crystal & space group & system & method & remark & lowest eigenvalue of the saddle-point elastic dipole tensor relative to the orientation-averaged ground state (positive for lattice expansion) [eV] & ΔP$_2$ (ΔP$_1$ ≤ ΔP$_2$ ≤ ΔP$_3$), principal values of the saddle-point elastic dipole minus the orientation-averaged ground-state dipole, positive = expansive [eV] & maximum eigenvalue of the elastic dipole difference P$_{saddle}$ − ⟨P$_{gs}$⟩, with ⟨ ⟩ the average over orientations (positive = expansive) [eV] \\
\hline
CaF$_2$ & Fm-3m & interstitial Ag ($\mathrm{Ag_{i}}$) diffusion, path: the lowest for long-range travel, charge 0 & DFT-r2SCAN & the supercell may bias an open shell's anisotropy; not checked against measurements & -3.3 & 0.3 & 2.8 \\